We ran HSE06+D3(BJ) on an ultrathin sheet of HfPt4S2Se8 [Cm, monoclinic] (2-layer-thick film) (remark: doubtful) and found that its VBM depth below vacuum is 5.6 eV.
When Sc5IrNi4 [P4/mmm, tetragonal] is calculated with r²SCAN, the enthalpy of formation is -0.6 eV/atom.
We ran r²SCAN on a thallium dopant on a cadmium site (Tl_Cd) (site 3 of 5) in Cd5ZnS5Te [P3m1, trigonal] (on 1 of 20 sublattice sites) and found that its energy of substitution is 1.7 eV.
We ran r²SCAN on PtGe2 (platinum digermanide) [P-1, triclinic] and found that its density of states N(E) averaged over approximately E_F ± 0.4 eV is 0.398 states/eV per atom.
When MgScIr4Ga2 [P4/mmm] is calculated with r2SCAN+SOC, the enthalpy of formation is -0.7 eV/atom.
When HfZr [P-6m2, hexagonal] (+3% biaxial strain in the (0001) plane) is calculated with GGA-PBEsol, the a-axis lattice constant is 3.263 Å and the lattice constant c is 4.946 Å.
We ran GGA-PBEsol on Ti2Rh6B [Fm-3m, cubic] and found that its enthalpy of formation is -0.7 eV/atom.
We ran MACE-MPA-0 (machine-learned potential) on a tantalum dopant on a tungsten site (Ta_W) in TiW2NbSe8 [P-6m2, hexagonal] (on 1 of 8 sublattice sites) (remark: doubtful: it includes the strain energy of another functional's geometry) and found that its energy of substitution is -0.8 eV.
We ran GGA-PBEsol on the (010) surface of Au3In2Sn [P21/m] (5.8 Å film) and found that its γ_surf is 0.7 J/m2.
When a neutral aluminum vacancy defect (Vac_Al) (site 2 of 6) in Al6NP4As [Pm, monoclinic] (24-atom simulation cell, with respect to the elemental phases) is calculated with PET-OMAD-S+D3(BJ) (machine-learned potential), the energy of formation is 3.9 eV.
When the (001) surface of Ta5Ru6Pt [Immm] (12.7 Å film) is calculated with GGA-PBEsol, the density of states N(E) averaged over approximately E_F ± 0.2 eV is 0.665 states/eV per atom.
We ran GGA-PBEsol on a neutral magnesium vacancy defect (Vac_Mg) in Mg2IrSi2 [P4/mbm, tetragonal] (40-atom simulation cell, with respect to the elemental phases) and found that its energy of formation is 1.7 eV.